Calculated properties

Hf transport along the (11-21)/[1-100] symmetric tilt grain boundary in hexagonal close-packed Ru by DFT-r2SCAN (remark: this method missed its lab check) -> energy of the substitutional Hf above the most stable state of Hf there 0.00 eV, energy of the pair of substitutional Hf and a vacancy on Ru sites above the most stable state of Hf there 1.37 eV